crystal	symmetry	case	method	calculated smallest valence-to-conduction band gap at the same k-point [eV]	experimental value
tetragonal NaNbO$_{2}$S	P4/mmm	at 5 GPa	optB88-vdW	0.992	-
hexagonal ordered InGa0.5Al0.5S3	P-6m2, no. 187	-	r2SCAN	0.868	-
wurtzite CdS	P6$_{3}$mc	ε$_{biax}$ = +2% in the (0001) plane	HSE06@PBE	1.913	unstrained CdS (P63mc): band gap = 2.42 eV (bulk)
aluminate sodalite Al$_{6}$Cd$_{4}$O$_{12}$S	-	-1% uniaxial strain parallel to [111]	HSE06@PBE	4.312	-
SSeSn	-	nanosheet	BLYP+SOC	1.385	-
α-quartz-type GaAsO4	P3121	-	HSE03	4.930	-
cubic diamond (C)	-	-	GW (G0W0 from PBE)	7.387	smallest direct gap = 7.02 eV (diamond, single crystal, 295 K, type IIb, optical)
orthorhombic AsIn$_{3}$PSb	Imm2	-	HSE06	0.403	-